compound, space group, system, theory, remark, formation energy per atom [eV atom⁻¹]
In3GaAl4As8, Pm, -, MACE-MPA-0 (machine-learned potential), -, -0.35
BeZn₃S₄, "P-43m, no. 215", -, OFR2, -, -0.95
Ge5Si, P21, -, GAM, doubtful: it includes the strain energy of another functional's geometry, 0.29
GeTiSe₃, "R-3, no. 148", -, rVV10, -, -0.64
Ca2Li8AsP3, Pm, -, optB88-vdW, doubtful: it includes the strain energy of another functional's geometry, -0.94
AuAg4, I4/mmm, -, r2SCAN+SOC, doubtful: it includes the strain energy of another functional's geometry, -0.03
Nb₄Mo₈IrRh₃, "Cm, no. 8", -, PET-MAD-S 1.6 (machine-learned potential), -, -0.17
ordered ZrSnS₃.₅Se₀.₅, "Pm, no. 6", -, r2SCAN+rVV10, -, -1.15
ordered Ge₁.₅Si₁.₅C, "Pm, no. 6", -, optPBE-vdW, doubtful: it includes the strain energy of another functional's geometry, 0.50
TaSn2S3Te2Se, Cm, -, PET-OMAD-S (machine-learned potential), doubtful: it includes the strain energy of another functional's geometry, -0.43
Ti₂Ru₆C, "Fm-3m, no. 225", -, MACE-MPA-0 (machine-learned potential), -, -0.31
Li2LaSbO4, Imma, -, HSE06, -, -2.13
Ti₃Co₃RuAl, "C222₁, no. 20", -, PBEsol, -, -0.57
MgSnGe2O7, C2, -, PBEsol, -, -1.91
Ca3MgAg2, P4/mmm, -, r2SCAN, -, -0.20
K4H3F, I4/mmm, -, r2SCAN, -, -0.95
Ga₆Al₂N₇P, "P3m1, no. 156", -, r2SCAN+SOC, -, -0.72
Sr2SnS3, C2/c, -, PBEsol, -, -1.62
BaPd₂SnSb, "P4/nmm, no. 129", -, r2SCAN, -, -0.84
ZrTiSn, "P-62m, no. 189", -, PBEsol, -, -0.51
SnTaVS₆, "Cm, no. 8", "sheet, 1 layer", rev-vdW-DF2, -, -0.79
CuHfP₂, "P4/nmm, no. 129", -, r2SCAN+SOC, -, -0.76
ordered Ca₂Al₀.₅Ga₁.₅O₅, "C2, no. 5", -, MACE-MPA-0+D3(BJ) (machine-learned potential), -, -2.80
Zr₃Ta₃SiGe₂, "P-6, no. 174", -, HSE06, -, -0.66
TaTi₄Pt₃, "Cmmm, no. 65", -, PBEsol, -, -0.67
Sc₂Pd, "Fd-3m, no. 227", -, HSE06, doubtful: it includes the strain energy of another functional's geometry, -0.79
In₂AlGaNAs₃, "Aem2, no. 39", -, PET-OMat-S (machine-learned potential), -, -0.23
Rb₃K₃Cd₆As₄P₂, "C2/m, no. 12", -, LAK, doubtful: it includes the strain energy of another functional's geometry, -0.51
Na2TaNbO6, R3, -, RPA@r2SCAN, -, -2.76
Gd₃YCu₂O₈, "Amm2, no. 38", -, MACE-MPA-0 (machine-learned potential), -, -2.79
Hf₃S₅Te, "P31m, no. 157", "sheet, 1 layer", LDA, doubtful: it includes the strain energy of another functional's geometry, -1.50
Ca2In2S5, P-3m1, -, r2SCAN+D3(BJ), -, -1.58